Computed values

Crystal  Symmetry  Functional  Quadrupole coupling size (In) [MHz]  Highest NQR line (In) [MHz]  Field gradient Vzz (B) [×10²¹ V/m²]  Field gradient's asymmetry (B)  Quadrupole coupling size (B) [MHz]  Highest NQR line (B) [MHz]
KIn(BF4)2  P-3  r²SCAN  4.03  0.671  -0.052  0.00  0.051  0.025